Calculated properties

| Formula | Symmetry | Theory | Maximum on-site magnetic moment [Bohr magnetons] | Magnetization [T] | Absolute value of the spin polarization at EF [%] |
|---|---|---|---|---|---|
| Ni2O3 | R-3c | r2SCAN+U | 1.17 | 0.51 | 100 |